Calculated properties

formula & system & theory & remark & Eth (thermochemical, 0 K) [eV] \\
\hline
the gas-phase dissociative electron attachment e⁻ + TaCl2Br2 → TaCl2Br + Br⁻ & - & r2SCAN-D4//ωB97X-D3(BJ) & not checked against measurements; a ground state's spin is unsure & 0.58 \\
electron-induced dipolar dissociation of gaseous SbH₂F into F⁻ and SbH₂⁺ & - & PBE0-D3(BJ)//ωB97X-D3(BJ) & not checked against measurements & 9.70 \\
the gas-phase dissociative electron attachment e⁻ + hmds → (CH3)2SiNSi(CH3)3 + CH3⁻ & parent molecule: bis(trimethylsilyl)aminyl radical & r2SCAN-D4//ωB97X-D3(BJ) & not checked against measurements & 1.71 \\
electron-induced dipolar dissociation of gaseous AlH₂(NH₂) into H⁻ and AlH(NH₂)⁺ & - & r2SCAN-D4//ωB97X-D3(BJ) & not checked against measurements & 9.81 \\
gas-phase dissociative electron attachment e⁻ + HfCl3(OSiMe3) → HfCl3⁻ + OSiMe3 & - & PBE0-D3(BJ)//ωB97X-D3(BJ) & not checked against measurements & 4.84 \\
gas-phase dissociative ionization e⁻ + NHEt → CH2=NH + CH3⁺ + 2 e⁻ & parent molecule: ethylaminyl radical & ωB97M-V//ωB97X-D3(BJ) & not checked against measurements & 10.64 \\
gas-phase dissociative ionization e⁻ + InMe2(NEt2) → InMe(NEt2)⁺ + CH3 + 2 e⁻ & - & PBE0-D3(BJ)//ωB97X-D3(BJ) & not checked against measurements & 8.27 \\
electron-induced dipolar dissociation of gaseous RuF₂Cl₂ into Cl⁻ and RuF₂Cl⁺ & - & r2SCAN-D4//ωB97X-D3(BJ) & not checked against measurements; a ground state's spin is unsure & 8.81 \\
gas-phase dissociative ionization e⁻ + BCl2(dmp) → BCl(dmp) + Cl⁺ + 2 e⁻ & dmp: 3-dimethylaminopropyl & ωB97M-V//ωB97X-D3(BJ) & not checked against measurements & 18.17 \\
the gas-phase dissociative ionization e⁻ + SnF2Br2 → SnFBr2⁺ + F + 2 e⁻ & - & PBE0-D3(BJ)//ωB97X-D3(BJ) & not checked against measurements & 13.08 \\
Pd(CO)₂⁻ formation from gaseous Pd(CO)₃ by electron-induced dipolar dissociation with loss of CO⁺ & - & ωB97M-V//ωB97X-D3(BJ) & not checked against measurements & 14.50 \\
electron-induced heterolytic cleavage of gas-phase TiO into the Ti cation and the O anion & - & r2SCAN-D4//ωB97X-D3(BJ) & not checked against measurements & 12.28 \\
gas-phase EI fragmentation pathway CFBr₂I + e⁻ → CBr₂I + F⁺ + 2e⁻ & - & B2GP-PLYP-D3(BJ)//ωB97X-D3(BJ) & this method's mean absolute error is over its lab check's limit & 21.63 \\
gas-phase dissociative ionization e⁻ + AlMe2(NH3) → AlMe2⁺ + NH3 + 2 e⁻ & - & r2SCAN-D4//ωB97X-D3(BJ) & not checked against measurements & 7.14 \\
gas-phase dissociative electron attachment e⁻ + GeCl3(StBu) → GeCl3⁻ + StBu & - & PBE0-D3(BJ)//ωB97X-D3(BJ) & not checked against measurements & -0.71 \\
dissociative electron attachment to gas-phase RhF₂Cl yielding Cl⁻ and RhF₂ & - & B2GP-PLYP-D3(BJ)//ωB97X-D3(BJ) & not checked against measurements & -1.53 \\
gas-phase dissociative electron attachment e⁻ + Mo(NtBu)(NH2) → Mo(NH2)⁻ + NtBu & - & B2GP-PLYP-D3(BJ)//ωB97X-D3(BJ) & not checked against measurements & 4.50 \\
gas-phase dissociative ionization e⁻ + SiCl(OEt) → SiCl + OEt⁺ (rearranged) + 2 e⁻ & - & r2SCAN-D4//ωB97X-D3(BJ) & not checked against measurements & 10.97 \\
gas-phase ion-pair formation e⁻ + RhMeCl → RhMe⁺ + Cl⁻ + e⁻ & - & CCSD(T)//ωB97X-D3(BJ) & not checked against measurements; spin-contaminated & 7.65 \\
the gas-phase dissociative electron attachment e⁻ + WF5(OtBu) → WF4(OtBu) + F⁻ & - & r2SCAN-D4//ωB97X-D3(BJ) & not checked against measurements & 2.17 \\
gas-phase DEA reaction SiOClBr + e⁻ → SiOBr⁻ + Cl & - & ωB97M-V//ωB97X-D3(BJ) & not checked against measurements & 0.95 \\
gas-phase dissociative ionization e⁻ + PH(NMe2) → PH + NMe2⁺ + 2 e⁻ & - & PBE0-D3(BJ)//ωB97X-D3(BJ) & not checked against measurements; a ground state's spin is unsure; the ion is taken intact, though it has a lower isomer & 11.56 \\
gas-phase dissociative ionization e⁻ + MoCpMe(CO)3 → MoMe(CO)3⁺ + Cp + 2 e⁻ & - & PBE0-D3(BJ)//ωB97X-D3(BJ) & not checked against measurements & 11.39 \\
gas-phase DEA pathway of Ru(C₂H₄)(CO) with Ru(C₂H₄)⁻ as the ionic fragment and CO as the neutral fragment & - & CCSD(T)//ωB97X-D3(BJ) & not checked against measurements; some of this molecule's thresholds have a large triples correction; a ground state's spin is unsure & 1.54 \\